Task: estimate the HSE06 result for AgNb₅ (Cmmm, no. 65).
Answer: lowest Γ-point phonon frequency excluding acoustic modes (imaginary reported as negative) 97.32 1/cm